crystal & functional & remark & adatom adsorption energy at the lower step edge, referenced to the isolated atom (negative if bound) [eV] \\
\hline
isolated Cu adatom at an Sb-alloyed B-type step edge on Cu(111) (Sb in alternate edge sites) & GGA-PBEsol & the same calculation in r2SCAN+rVV10 missed its lab check on metal adatoms; the adatom is metastable, as it's lower once it enters or rearranges the surface; the added element's arrangement is assumed & -3.567 \\